{"formula": "Mo((CH3)3CN)2(N(CH3)2) adsorbed on Mo(321)", "xc": "rev-vdW-DF2", "remark": "this method missed its lab check", "formation energy taking Mo(s), CH₄(g), NH₃(g) and H₂(g) as the reference states [eV]": 3.32}